formula & space group & case & method & remark & formation enthalpy [eV] \\
\hline
Ir7Rh & Fm-3m & neutral vacancy on the Ir sublattice (V_Ir) (next to 12 Ir), 32-atom supercell, Rh-rich conditions & mBEEF & doubtful: it includes the strain energy of another functional's geometry & 2.3 \\